| Crystal | Symmetry | System | Method | Result |
|---|---|---|---|---|
| Ge₂SiC | P-4m2, tetragonal | biaxially strained by +3% in the (001) plane, cell otherwise fixed | DFT-LDA | density of electronic states g(E) within roughly 0.2 eV on either side of the Fermi level 0.063 states/eV per atom |
| beta-lithium aluminide | - | -2% equibiaxial strain in (001) | r²SCAN | density of electronic states g(E) within roughly 0.2 eV on either side of the Fermi level 0.135 states/eV per atom; ħω_p (directional average) 2.713 eV; ωp (basal plane) 2.590 eV; intraband plasma energy for polarisation parallel to the c axis 2.944 eV; ρ × λ (directional average) 40.23 10⁻¹⁶ Ω m²; product of resistivity and electron mean free path in the ab plane 44.70 10⁻¹⁶ Ω m² |
| Hf₂TiN₃ | P-3m1, trigonal | constrained to the Hf₂ZrN₃ lattice | GGA-PBEsol | density of electronic states g(E) within roughly 0.2 eV on either side of the Fermi level 0.375 states/eV per atom |
| L12 Pt₃In | Pm-3m, cubic | - | PW91 | density of electronic states g(E) within roughly 0.2 eV on either side of the Fermi level 0.749 states/eV per atom; mean Fermi velocity ⟨vF⟩ 3.971 10⁵ m/s |